Calculated properties

Formula; Space group; Functional; Electronic density of states near the Fermi level (within about 0.2 eV) [states/eV per atom]
ScZrZn2; Cmcm; r2SCAN+D3(BJ)-ATM; 0.732